First-principles data

[PBEsol ΔSCF on r2SCAN+rVV10 geometries] clean Ir(111), Cl atom (bonded to Mo, and to Ir of the surface; Cl-Mo 2.72 Å, Cl-surface Ir 2.38 Å) of intact adsorbed MoO2Cl2, adsorption density 0.98 nm⁻² (remark: its lab check passed, but had no case like this; partly dissociated, with a bond stretched by over 18%; at best metastable, as a reacted form is lower): Cl 2p3/2 BE (vs. EF, one-point calibration to experiment) = 197.78 eV
[r2SCAN+rVV10] (10-10) surface of GaN with one NH2 group bonded to each outermost gallium and one hydrogen atom to each outermost nitrogen, band of the rock of NH2 bonded to Ga (mixed with the wag of NH2 bonded to Ga; 6 modes per cell), cell area 1.0 nm²: lower end of the band's harmonic frequency range = 847 cm-1, highest harmonic frequency in the band = 856 cm-1
[rev-vdW-DF2] the reaction Ir(cyclo[CCHCHCHCH])* → Ir* + cyclo[CCHCHCHCH]* on Al/Ir-terminated IrAl(110) (remark: this method puts whole depositions too far uphill): reaction energy at infinite separation of the adsorbed species = 1.21 eV
[DFT-r2SCAN] zincite (zinc monoxide), manganese substituting for zinc, spin magnetic moments of 3 and 4 μB in charge states +2 and +1, respectively (remark: one charge would lose its carrier to a band; such values missed their lab check): energy of the effective phonon mode at charge +2, 1D configuration coordinate for the +2/+1 transition = 41 meV, Franck–Condon energy EFC in final charge state +1, from the ground-state geometry of initial charge state +2 = 0.95 eV, Huang–Rhys S of the final charge state +1 after a vertical transition at the geometry of charge state +2 = 20, energy of the effective phonon mode at charge +1, 1D configuration coordinate for the +2/+1 transition = 43 meV
[DFT-r2SCAN] amorphous In-Zn oxide (In:Zn = 1:2), Zn atom (bonded to 4 O; 3.32 Å from the defect) at an O vacancy holding one H (charge -1; as H on metal; the missing O was bonded to 1 In and 2 Zn; nearest metals Zn at 1.8 Å, Zn at 2.0 Å, In at 2.2 Å, In at 3.2 Å and Zn at 3.3 Å) (remark: such values missed their lab check; a learned potential made the glass; it may ionize in a larger cell; metals trap two of the electrons, and in HSE06 such forms are almost never as stable as charge +1): C_Q (e²qQ/h) of ⁶⁷Zn = 25.8 MHz, electric field gradient asymmetry parameter = 0.61
[PBE0-D3(BJ)//ωB97X-D3(BJ)] the gas-phase dissociative electron attachment e⁻ + GeHMeCl2 → GeHCl2⁻ + CH3 (remark: not checked against measurements): thermochemical threshold at 0 K = 0.36 eV
[RPBE//rev-vdW-DF2] surface reaction CH3N(CH2)CHO_ads → CH3NCHO_ads + CH2_ads over Cu(111): activation energy from the adsorbed reactant = 1.40 eV
[HISS] β-trisilicon tetranitride (P63/m, No. 176), rhenium substituting for silicon, spin magnetic moments of 0 and 1 μB in charge states -3 and -4, respectively (remark: one charge is never the lowest (negative U); an unsure charge correction; such values missed their lab check): Franck–Condon energy EFC in final charge state -3, from the ground-state geometry of initial charge state -4 = 1.49 eV, Huang–Rhys S of the final charge state -3 after a vertical transition at the geometry of charge state -4 = 30, energy of the effective phonon mode at charge -3, 1D configuration coordinate for the -3/-4 transition = 45 meV, Franck–Condon energy EFC in final charge state -4, from the ground-state geometry of initial charge state -3 = 1.15 eV, Huang–Rhys S of the final charge state -4 after a vertical transition at the geometry of charge state -3 = 31, energy of the effective phonon mode at charge -4, 1D configuration coordinate for the -3/-4 transition = 32 meV
[DFT-HSE06] beta-gallia, oxygen-site vacancy, 4-fold Ga-coordinated O site, mean distance 2.01 Å, total magnetic moment 0 μB for q = +2 and 1 μB for q = +1, metastable configuration for q = +1 (remark: one charge is never the lowest (negative U); the host also self-traps holes; such barriers missed their lab check, and real ones can be far lower): classical thermal barrier for hole capture from the 1D configuration-coordinate model, starting charge state +1 = 1.51 eV
[HSE06+rVV10 on r2SCAN+rVV10 geometries] one Rh atom on free-standing pristine monolayer h-BN, at 4% biaxial tension (remark: not checked against measurements): through-sheet diffusion barrier from where the atom lands = 5.18 eV
[B2GP-PLYP-D3(BJ)//ωB97X-D3(BJ)] gas-phase dissociation pyrrolidine → C4H8N (SMILES [CH]1CCCN1) + H (remark: not checked against measurements): D_0 = 3.71 eV
[LAK on r2SCAN geometries] amorphous InGaZnO4, Zn atom (bonded to 4 O; 2.98 Å from the defect) at an O vacancy (charge +2; the missing O was bonded to 2 Ga and 1 Zn; nearest metals Ga at 2.1 Å, Zn at 2.2 Å, Ga at 2.6 Å, Zn at 3.0 Å and In at 3.2 Å) (remark: such values missed their lab check; a learned potential made the glass; the sign means little, as η is near 1): C_Q (e²qQ/h) of ⁶⁷Zn = 27.8 MHz
[DFT-r2SCAN] alpha-germanium, substitutional silver, spin magnetic moments of 0 and 1 μB in charge states +1 and 0, respectively (remark: the spin is unsure; depends on the cell's size; such values missed their lab check): Franck–Condon energy EFC in final charge state +1, from the ground-state geometry of initial charge state 0 = 0.02 eV, Huang–Rhys S of the final charge state +1 after a vertical transition at the geometry of charge state 0 = 3.5, energy of the effective phonon mode at charge +1, 1D configuration coordinate for the +1/0 transition = 7 meV, Franck–Condon energy EFC in final charge state 0, from the ground-state geometry of initial charge state +1 = 0.02 eV, Huang–Rhys S of the final charge state 0 after a vertical transition at the geometry of charge state +1 = 2.8, energy of the effective phonon mode at charge 0, 1D configuration coordinate for the +1/0 transition = 8 meV
[LAK on r2SCAN geometries] amorphous oxide of In and Zn in the atomic ratio 1:1, In atom (neighbours O at 2.11, 2.16, 2.26, 2.30 and 2.38 Å; H at 1.86 Å; nearest metal Zn at 3.18 Å; 1.86 Å from the defect) at an O vacancy holding one H (charge +1; as H on metal; the missing O was bonded to 4 In; nearest metals In at 2.1 Å, In at 2.2 Å, In at 2.8 Å, Zn at 3.2 Å and In at 3.2 Å) (remark: such values missed their lab check, which had only other elements; a learned potential made the glass; includes a lasting rearrangement of the glass): ¹¹⁵In quadrupolar coupling constant C_Q = -248 MHz, electric field gradient asymmetry parameter = 0.77
[HSE06 on r2SCAN+rVV10 geometries] polar o-phase of Hf0.5Zr0.5O2 (Pca2₁), Hf16Zr16O64 SQS (one configuration), (001) film strained biaxially by -1%, collective polarization reversal with role reversal of polar and spacer layers: calculated band gap (at the transition state) = 6.0 eV
[ωB97M-V//ωB97X-D3(BJ)] the gas-phase ion-pair formation e⁻ + Ta(NtBu)F → Ta(NtBu)⁺ + F⁻ + e⁻ (remark: not checked against measurements; spin-contaminated; a ground state's spin is unsure): thermochemical threshold at 0 K = 9.69 eV